[r2SCAN linear response] monoclinic CsAgFe₂Te₄ [P2]: width of the magnon spectrum calculated by linear response = 183 meV, Curie-Weiss temperature from linear response = -1575 K, magnon velocity from linear response = 77.2 km/s
[r²SCAN] TiNi2Cd [Fm-3m]: bulk modulus B_0 = 161 GPa
[r²SCAN] Fe5Ir3 [Im-3m]: density = 13.45 g/cm^3, energy above the convex hull of competing phases = 7 meV per atom, E_coh per atom = 5.76 eV/atom, density of states at the Fermi energy = 0.29 per eV per atom
[r2SCAN+rVV10] Tl3PaSe4 [P2/c]: theoretical VBM–CBM gap = 1.2 eV
[r2SCAN+U] monoclinic YCrSbO₆ [C2]: mean atomic volume = 12 Å^3/atom
[r2SCAN+rVV10] MgVO3 [R-3]: theoretical min. direct gap = 0.86 eV
[r2SCAN+rVV10] rhombohedral AgSiBO₄ [R3̄m]: formation energy from the elements = -2.2 eV/atom
[r2SCAN+D4] orthorhombic AuOBr [Cmme]: theoretical VBM–CBM gap = 0.5 eV
[r²SCAN] rhombohedral NaAgI₂ [R3̄m]: theoretical min. direct gap = 3.31 eV
[r2SCAN+rVV10] monoclinic K₂Ag₂SiTe₄ [P2/c]: magnetization M = 0.0 Bohr magnetons per atom
[r2SCAN+U] trigonal CeLuPaO₆ [P3̄m1]: formation energy from the elements = -3.8 eV/atom
[r²SCAN] VF3 [Fd-3m]: formation energy from the elements = -3.3 eV/atom [experiment: VF3 (R-3c): formation enthalpy = -319 kcal/mol, or -3.46 eV/atom (298 K)]
[r2SCAN+rVV10] TiPO3F3 [P21/c]: mean atomic volume = 13 Å^3/atom
[r²SCAN] orthorhombic SrPa₂O₆ [Cmmm]: electronic dielectric permittivity ε_el (r2SCAN meta-GGA) = 5.21
[HSE06] RbK3Pt2Te4 [Cm]: theoretical VBM–CBM gap = 1.9 eV
[PBE] cubic Rb₂MnF₆: density = 3.40 g/cm^3, energy above the convex hull of competing phases = -60 meV per atom, E_coh per atom = 4.10 eV/atom [experiment: density = 3.73 g/cm³ (cubic, K2PtCl6 type, X-ray density)]